[PBEsol] AgIrS2 (R-3m): lowest optical phonon frequency at Γ (imaginary shown as negative) = 68.11 cm⁻¹